Calculated properties

r2SCAN predicts that the (100) surface of LaTeSe2O (space group P4/nmm) (4.1 Å film) has a surface energy per unit area of 0.5 J/m2. PBEsol predicts that the (110) surface of Zr3Mn2Au (space group P4/mmm) (6.7 Å film) has a density of states N(E) averaged over approximately EF ± 0.2 eV of 1.056 states/eV per atom, a DOS spin polarization near EF of -37.82 % and a maximum atom-resolved spin moment of 2.158 μ_B. r2SCAN+SOC predicts that an In substitutional on Al (In_{Al}) in Ag4Zn2Al (space group Cmmm, no. 65) (site fraction 1/4) (remark: doubtful) has a density of states N(E) averaged over approximately EF ± 0.4 eV of 0.261 states/eV per atom. rVV10 predicts that NbCuSe2 (space group P63mc, no. 186) has a density of states N(E) averaged over approximately EF ± 0.4 eV of 0.111 states/eV per atom. r2SCAN predicts that the (10-10) surface plane of Y3CuGa2Al3 (space group P-62m, no. 189) (6.0 Å thin film) has an E_vac − EF of 3.3 eV. WC gives the (010) surface plane of CaNi2P4 (space group Fddd, no. 70) (6.9 Å thin film) a density of states N(E) averaged over approximately EF ± 0.2 eV of 0.379 states/eV per atom. HSE06+D3 gives a sheet of ZrSe2 (space group P63mc, no. 186) (1L) a cleaving energy of 0.2 J/m2. DD-RSH-CAM gives H substituting for O (site 3 of 4) in CaAl2O4 (space group P21/m) (12.5% H) a computed maximum bandgap in the neighbourhood of the Fermi energy of 5.902 eV, a total spin magnetic moment of the cell of 1 μ_B and a maximum atom-resolved spin moment of 0.115 μ_B. HSE06 predicts that the (001) surface plane of SrGeSe3 (space group C2/m, no. 12) (9.4 Å thin film) has a conduction band minimum below the vacuum level of 3.1 eV. r2SCAN predicts that a neutral Ni-on-Fe antisite (Ni_{Fe}) (site 1 of 2) in Fe3PtNi12 (space group Pmmm, no. 47) (simulation box of 32 atoms) has a density of states N(E) averaged over approximately EF ± 0.4 eV of 0.831 states/eV per atom, a DOS spin polarization near EF of -64.74 %, a total spin magnetic moment of the cell of 34.28 μ_B and a maximum atom-resolved spin moment of 3.197 μ_B. r2SCAN gives a Fe substitutional on Sn (Fe_{Sn}) in CaSnO3 (space group Pnma, no. 62) (site fraction 1/8) (remark: doubtful) a substitutional energy of 1.9 eV. PBEsol gives a neutral Pd vacancy (Vac_{Pd}) (site 2 of 5) in VCrPd14 (space group P4/mmm, no. 123) (relative to the pure elements, supercell of 32 atoms) (remark: doubtful) a formation energy of 1.5 eV. PBEsol predicts that the (11-20) surface plane of CoPt (space group R3m, no. 160) (5.3 Å thin film) has a density of states N(E) averaged over approximately EF ± 0.2 eV of 1.246 states/eV per atom, a DOS spin polarization near EF of -46.35 % and a maximum atom-resolved spin moment of 2.082 μ_B. PBEsol gives Pt substituting for Pd in L12 TiPd3 (space group Pm-3m) (4.17% Pt) a density of states N(E) averaged over approximately EF ± 0.4 eV of 0.824 states/eV per atom. HSE06 gives the (100) surface plane of AgAl8 (space group I4/mmm, no. 139) (12.8 Å thin film) (remark: doubtful: it includes the strain energy of another functional's geometry) a surface energy per unit area of 1.1 J/m2. PBEsol predicts that a neutral Ir vacancy (V_{Ir}) in LaIr3Zn2 (space group P6/mmm, no. 191) (simulation box of 36 atoms) has a density of states N(E) averaged over approximately EF ± 0.4 eV of 0.767 states/eV per atom. DD-RSH-CAM+SOC predicts that a neutral Te-on-S antisite (Te_{S}) (site 1 of 2) in Mo3S3SeTe2 (space group Cm, no. 8) (simulation box of 36 atoms) has a computed maximum bandgap in the neighbourhood of the Fermi energy of 1.091 eV and a computed electronic gap between occupied and empty levels of 1.091 eV. LDA predicts that a neutral native Al interstitial (Al_{i}) in Zr3AlS (space group Cmcm, no. 63) (simulation box of 30 atoms) has a density of states N(E) averaged over approximately EF ± 0.4 eV of 0.657 states/eV per atom. LAK predicts that the (001) surface plane of rutile HfO2 (space group P42/mnm, no. 136) (4.8 Å thin film) (remark: doubtful: it includes the strain energy of another functional's geometry) has a surface energy per unit area of 2.6 J/m2. PBEsol gives the (001) surface plane of V2NiSi2 (space group C2/m, no. 12) (15.2 Å thin film) a density of states N(E) averaged over approximately EF ± 0.2 eV of 0.774 states/eV per atom. PBEsol predicts that Mg8AuAl2 (space group Immm, no. 71) has a density of states N(E) averaged over approximately EF ± 0.4 eV of 0.347 states/eV per atom, a polycrystalline shear modulus in the Voigt-Reuss-Hill approximation of 17.07 GPa, a Young's modulus (Voigt–Reuss–Hill average) of 45.78 GPa, a VRH Poisson's ratio of 0.341, a polycrystalline longitudinal elastic wave velocity vl of 4.643 km s⁻¹ and a transverse elastic wave velocity in the polycrystal of 2.281 km s⁻¹. MS0 predicts that a Si substitutional on Al (Si_{Al}) (next to 2 As and 2 P) in Ga2AlP2As (space group Pmm2, no. 25) (site fraction 1/4) has a computed maximum bandgap in the neighbourhood of the Fermi energy of 1.510 eV and a computed electronic gap between occupied and empty levels of 0.000 eV. HSEsol gives the (11-20) surface plane of MgHgZn2S4 (space group R3m, no. 160) (3.9 Å thin film) a conduction band minimum below the vacuum level of 3.3 eV. HSE06 gives a neutral La-on-Ca antisite (next to 12 Ca) in Ca3La2 (space group R-3m) (35-atom cell, Ca-rich) (remark: doubtful: it includes the strain energy of another functional's geometry) a formation energy of 0.3 eV.